Calculated properties

compound; functional; remark; thermochemical threshold energy at 0 K [eV]
electron-impact ion-pair formation from gas-phase Ge(OH)2 yielding Ge(OH)⁺ and OH⁻; B2GP-PLYP-D3(BJ)//ωB97X-D3(BJ); not checked against measurements; 9.61
the gas-phase ion-pair formation e⁻ + FeCpCl(CO) → FeCl(CO)⁺ + Cp⁻ + e⁻; PBE0-D3(BJ)//ωB97X-D3(BJ); "not checked against measurements; a ground state's spin is unsure"; 8.85